Simulation summary

Crystal & Symmetry & experiment & Functional & r2SCAN BTE coherent share of κ$_{lat}$ at room temperature [%] & κ$_{ph}$ anisotropy ratio (max/min, 300 K, r2SCAN-BTE) & Smallest eigenvalue of the κ$_{L}$ tensor at room temperature (r2SCAN-BTE) [W m⁻¹ K⁻¹] & Mean relative spectral width of the phonon modes at room temperature from Boltzmann transport theory at the r²SCAN level [%] & r²SCAN-calculated mean κ$_{ph}$ at room temperature [W m⁻¹ K⁻¹] \\
\hline
zinc blende GaN & F$\bar{4}$3m, no. 216 & GaN (wurtzite, P63mc): thermal conductivity 2.2 W/(cm K), or 220 W/(m K) (300 K) & Boltzmann equation in r²SCAN & 1.00 & 1.00 & 224.11 & 0.20 & 224.1 \\